DFT results

When Ni<sub>4</sub>Zn<sub>2</sub>AlGe (P4/mmm, no. 123) is calculated with derived from VASP (r2SCAN), and from the RPA on the lowest face (on RPBE's orbitals, with r2SCAN's relaxation), the shear modulus × atomic spacing / surface energy (RPA) is 7.3.
We ran derived from our DFT code (r2SCAN), and from the RPA on the lowest face (on RPBE's orbitals, with r2SCAN's relaxation) on LaYRh2 (Amm2) and found that its shear modulus × atomic spacing / surface energy (RPA) is 6.2.
When VW (Imma, no. 74) is calculated with derived from our DFT code (r2SCAN), and from the RPA on the lowest face (on RPBE's orbitals, with r2SCAN's relaxation), the shear modulus × atomic spacing / surface energy (RPA) is 5.4.